Simulation summary

barium magnesium oxide Ba3MgO (Pm-3m), (001) plane strained biaxially by -2% by DFT-LDA -> volume 31 Å³/atom